tetragonal Tl2Cu2TiS4 (P4_2/mcm), temperature: 300 by DFT (r2SCAN) -> directionally averaged lattice thermal conductivity κl at 300 K for a monoisotopic composition (Peierls–Boltzmann equation, r2SCAN) 0.77 W/mK, mean relative phonon linewidth at 300 K (r2SCAN) 6.5 %, wave-like tunneling fraction of the lattice thermal conductivity at 300 K calculated with r2SCAN 20 %, 4-phonon to total scattering rate ratio for heat-carrying modes (phonon BTE, r2SCAN, 300 K) 26 %, thermal-conductivity-weighted median phonon mean free path at 300 K from r2SCAN BTE calculations 3.5 nm
rhombohedral Li7TaO6 (R3) by DFT (r2SCAN) -> directionally averaged lattice thermal conductivity κl at 300 K for a monoisotopic composition (Peierls–Boltzmann equation, r2SCAN) 3.70 W/mK, 4-phonon to total scattering rate ratio for heat-carrying modes (phonon BTE, r2SCAN, 300 K) 11 %
cubic PtSiS (P2_13), temperature: 300 by DFT (r2SCAN) -> directionally averaged lattice thermal conductivity κl at 300 K for a monoisotopic composition (Peierls–Boltzmann equation, r2SCAN) 44.22 W/mK, off-diagonal share of the lattice thermal conductivity at 300 K from r2SCAN Boltzmann transport 0.0 %, 4-phonon to total scattering rate ratio for heat-carrying modes (phonon BTE, r2SCAN, 300 K) 4 %
Li2MgPdO3 (Pmmm), temperature: 300 by DFT (r2SCAN) -> directionally averaged lattice thermal conductivity κl at 300 K for a monoisotopic composition (Peierls–Boltzmann equation, r2SCAN) 12.47 W/mK, 4-phonon to total scattering rate ratio for heat-carrying modes (phonon BTE, r2SCAN, 300 K) 7 %, thermal-conductivity-weighted median phonon mean free path at 300 K from r2SCAN BTE calculations 20.3 nm
calcite-type scandium orthoborate (R-3c) by DFT (r2SCAN) -> directionally averaged lattice thermal conductivity κl at 300 K for a monoisotopic composition (Peierls–Boltzmann equation, r2SCAN) 18.13 W/mK, 4-phonon to total scattering rate ratio for heat-carrying modes (phonon BTE, r2SCAN, 300 K) 5 %
PbZrS3 (Pnma) by DFT (r2SCAN) -> directionally averaged lattice thermal conductivity κl at 300 K for a monoisotopic composition (Peierls–Boltzmann equation, r2SCAN) 1.27 W/mK, 4-phonon to total scattering rate ratio for heat-carrying modes (phonon BTE, r2SCAN, 300 K) 16 %
BaPdO2 (Cmcm) by DFT (r2SCAN) -> directionally averaged lattice thermal conductivity κl at 300 K for a monoisotopic composition (Peierls–Boltzmann equation, r2SCAN) 7.25 W/mK, 4-phonon to total scattering rate ratio for heat-carrying modes (phonon BTE, r2SCAN, 300 K) 6 %
orthorhombic TaOI2 (Pmmn), temperature: 300 by r2SCAN+rVV10 -> directionally averaged lattice thermal conductivity κl at 300 K for a monoisotopic composition (Peierls–Boltzmann equation, r2SCAN) 11.06 W/mK, 4-phonon to total scattering rate ratio for heat-carrying modes (phonon BTE, r2SCAN, 300 K) 11 %, thermal-conductivity-weighted median phonon mean free path at 300 K from r2SCAN BTE calculations 33.8 nm, c-axis lattice thermal conductivity at 300 K from the Boltzmann transport equation with r2SCAN 11.65 W/mK
tetragonal La2ReO5 (I4/m) by DFT (r2SCAN) -> directionally averaged lattice thermal conductivity κl at 300 K for a monoisotopic composition (Peierls–Boltzmann equation, r2SCAN) 6.12 W/mK, 4-phonon to total scattering rate ratio for heat-carrying modes (phonon BTE, r2SCAN, 300 K) 4 %
orthorhombic RbNa2AgO2 (Pnnm) by DFT (r2SCAN) -> directionally averaged lattice thermal conductivity κl at 300 K for a monoisotopic composition (Peierls–Boltzmann equation, r2SCAN) 1.98 W/mK, 4-phonon to total scattering rate ratio for heat-carrying modes (phonon BTE, r2SCAN, 300 K) 13 %
cubic iridium triarsenide (IrAs3) (Im-3) by DFT (r2SCAN) -> directionally averaged lattice thermal conductivity κl at 300 K for a monoisotopic composition (Peierls–Boltzmann equation, r2SCAN) 24.74 W/mK, 4-phonon to total scattering rate ratio for heat-carrying modes (phonon BTE, r2SCAN, 300 K) 2 %
marcasite-type osmium diphosphide (Pnnm) by DFT (r2SCAN) -> directionally averaged lattice thermal conductivity κl at 300 K for a monoisotopic composition (Peierls–Boltzmann equation, r2SCAN) 39.80 W/mK, 4-phonon to total scattering rate ratio for heat-carrying modes (phonon BTE, r2SCAN, 300 K) 1 %